At the DD-RSH-CAM level, interstitial Mg (Mg_i) in tetragonal perovskite lead(II) titanate shows a r_min(Mg–O), charge state q = +2 of 1.92 Å and a r_min(Mg–O), charge state q = +1 of 1.92 Å.